Simulation summary

* SiF2* dissociation to SiF* + F* on O/Mo(110) with 10.7 O atoms/nm², 1.12 nm² cell: r2SCAN+rVV10//rev-vdW-DF2 (remark: the same calculation in rev-vdW-DF2 missed its lab check on clean surfaces' barriers; the layer has a lower arrangement that the search missed; the layer rearranges into a higher form than its reference, and a lower one may exist; any barrier to entering the layer is left out) transition-state energy relative to the gas-phase reactant -1.38 eV